{"formula": "(101̄4)-oriented PbSb₂Te₄ surface", "sg": "R3̄m", "case": "outermost layer Te, subsurface Sb, from the bulk band edges", "xc": "r2SCAN+rVV10", "electron affinity χ [eV]": 4.2}
{"formula": "(111)-oriented C₂₀H₂₈CoNa₂O₂₆ surface", "sg": "P1̄", "case": "outermost layer HO₃, subsurface CH₅O, from the bulk band edges", "xc": "hybrid DFT (HSE06)", "electron affinity χ [eV]": 3.8}
{"formula": "Zr2Ru3Sb2", "sg": "R3m", "case": "(01-15) surface, ending in Zr over Ru and Sb, from the bulk band edges", "xc": "DFT (r2SCAN)", "electron affinity χ [eV]": 2.5}
{"formula": "(101)-oriented Mg₂TeS surface", "sg": "I4̄2d", "case": "outermost layer half a plane of Te, subsurface Mg, from the bulk band edges", "xc": "hybrid DFT (HSE06)", "electron affinity χ [eV]": 3.3}
{"formula": "(111)-oriented half-Heusler TmNiBi surface", "case": "outermost layer Bi, subsurface Ni, from the bulk band edges", "xc": "DFT (r2SCAN)", "remark": "4f levels left out", "electron affinity χ [eV]": 4.4}
{"formula": "(110)-oriented CuInTeS surface", "sg": "Cc", "case": "outermost layer Cu, subsurface S, from the bulk band edges", "xc": "hybrid DFT (HSE06)", "electron affinity χ [eV]": 4.7}
{"formula": "(101)-oriented CdZn₂Te₃ surface", "sg": "Cc", "case": "outermost layer Te, subsurface CdZn₂Te, from the bulk band edges", "xc": "hybrid DFT (HSE06)", "electron affinity χ [eV]": 3.6}
{"formula": "Sr3CaIrO6", "sg": "R-3c", "case": "(02-21) surface, ending in O (out of SrCaO2) over O, Sr, Ir, Sr and O, from the bulk band edges", "xc": "DFT (r2SCAN)", "electron affinity χ [eV]": 3.3}
{"formula": "(010)-oriented Pd₂Se₃ surface", "sg": "Cmcm", "case": "outermost layer 2 Se, subsurface Se, from the bulk band edges", "xc": "r2SCAN+rVV10", "electron affinity χ [eV]": 4.7}
{"formula": "NaEu(C2O4)(SO3)·3H2O", "sg": "P-1", "case": "(01-1) surface, ending in half a plane of H over H, from the bulk band edges", "xc": "hybrid DFT (HSE06)", "electron affinity χ [eV]": 4.9}
{"formula": "(011)-oriented CaCTeO₅ surface", "sg": "Pbca", "case": "outermost layer Ca, subsurface CaTeO, from the bulk band edges", "xc": "DFT (r2SCAN)", "electron affinity χ [eV]": 1.3}
{"formula": "Cs2Li3I5", "sg": "C2/m", "case": "(001) surface, ending in half a plane of Li over I, from the bulk band edges", "xc": "r2SCAN+rVV10", "electron affinity χ [eV]": 1.9}
{"formula": "(110)-oriented β-bismuth ferrite surface", "case": "outermost layer Bi, subsurface half a plane of O, O and O, from the bulk band edges", "xc": "hybrid DFT (HSE06)", "electron affinity χ [eV]": 3.0}
{"formula": "(201̄)-oriented Ba₂CrO₅ surface", "sg": "C2/m", "case": "outermost layer 2 O, subsurface Cr, from the bulk band edges", "xc": "hybrid DFT (HSE06)", "electron affinity χ [eV]": 3.1}
{"formula": "(1̄11)-oriented AgBSe₂ surface", "sg": "P1̄", "case": "outermost layer Ag, subsurface Se, from the bulk band edges", "xc": "r2SCAN+rVV10", "electron affinity χ [eV]": 4.3}
{"formula": "(100)-oriented LaEr₃S₆ surface", "sg": "P2₁/m", "case": "outermost layer S, subsurface Er, S and S, from the bulk band edges", "xc": "DFT (r2SCAN)", "remark": "4f levels left out", "electron affinity χ [eV]": 4.0}
{"formula": "(101̄1)-oriented Ca₄PtO₆ surface", "sg": "R3̄c", "case": "outermost layer Ca, subsurface O, from the bulk band edges", "xc": "DFT (r2SCAN)", "electron affinity χ [eV]": 1.4}
{"formula": "(0001)-oriented K₃(CO₃)F surface", "sg": "R3̄c", "case": "outermost layer half a plane of F, subsurface K₃CO₃, from the bulk band edges", "xc": "hybrid DFT (HSE06)", "electron affinity χ [eV]": -0.2}
{"formula": "YZr4O9", "sg": "P1", "case": "(203) surface, ending in Zr2O4 over YZrO3, from the bulk band edges", "xc": "DFT (r2SCAN)", "electron affinity χ [eV]": 2.2}
{"formula": "Sr3Fe2O5", "sg": "Immm", "case": "(001) surface, ending in O over Sr, from the bulk band edges", "xc": "hybrid DFT (HSE06)", "electron affinity χ [eV]": 1.2}
{"formula": "(210)-oriented Ga₄As₃P surface", "sg": "P4̄3m", "case": "outermost layer half a plane of As, subsurface 2 Ga, from the bulk band edges", "xc": "hybrid DFT (HSE06)", "electron affinity χ [eV]": 3.7}
{"formula": "orthorhombic CaZrO3", "sg": "Pnma", "case": "(001) surface, ending in 2 O over O, from the bulk band edges", "xc": "DFT (r2SCAN)", "electron affinity χ [eV]": 1.8}
{"formula": "(100)-oriented Rb₃NaTiO₄ surface", "sg": "P2₁/c", "case": "outermost layer Rb, subsurface O, from the bulk band edges", "xc": "DFT (r2SCAN)", "electron affinity χ [eV]": -0.6}
{"formula": "(110)-oriented BaGaAlSe₄ surface", "sg": "P4/nbm", "case": "outermost layer half a plane of Ba, subsurface Se, from the bulk band edges", "xc": "hybrid DFT (HSE06)", "electron affinity χ [eV]": 1.7}
{"formula": "beta-LaSc3(BO3)4", "sg": "R32", "case": "(11-23) surface, ending in 2 O over B, half a plane of Sc, half a plane of O, half a plane of O, Sc, half a plane of B, O, half a plane of O and O, from the bulk band edges", "xc": "hybrid DFT (HSE06)", "electron affinity χ [eV]": 1.1}
{"formula": "(110)-oriented AgMg₂AlSe₄ surface", "sg": "I4̄2m", "case": "outermost layer Se, subsurface 2 Mg, from the bulk band edges", "xc": "hybrid DFT (HSE06)", "electron affinity χ [eV]": 3.6}
{"formula": "C2H6N4O4PRb", "sg": "Fdd2", "case": "(010) surface, ending in H (out of NH) over NH (out of NH2), CO, O, H (out of NH2), NH, RbP, N (out of NH) and NH2, from the bulk band edges", "xc": "hybrid DFT (HSE06)", "electron affinity χ [eV]": -0.4}
{"formula": "(001)-oriented Cs₂Au₂SnS₄ surface", "sg": "Fddd", "case": "outermost layer CsAu, subsurface 2 S, from the bulk band edges", "xc": "r2SCAN+rVV10", "electron affinity χ [eV]": 2.9}
{"formula": "(001)-oriented Rb₂Cu(H₂P₂O₇)₂·2H₂O surface", "sg": "P1̄", "case": "outermost layer O, subsurface H, from the bulk band edges", "xc": "DFT (r2SCAN)", "electron affinity χ [eV]": 4.7}
{"formula": "(111̄)-oriented NaFeZr₂F₁₁ surface", "sg": "C2/m", "case": "outermost layer FeF₂, subsurface F, from the bulk band edges", "xc": "r2SCAN+U", "electron affinity χ [eV]": 2.8}
{"formula": "(0001)-oriented WMo₃S₈ surface", "sg": "P6̄m2", "case": "outermost layer S, subsurface W, from the bulk band edges", "xc": "hybrid DFT (HSE06)", "electron affinity χ [eV]": 4.2}
{"formula": "(110)-oriented CsMnF₄ surface", "sg": "P4/n", "case": "outermost layer F, subsurface CsMnF₂, from the bulk band edges", "xc": "hybrid DFT (HSE06)", "electron affinity χ [eV]": 3.6}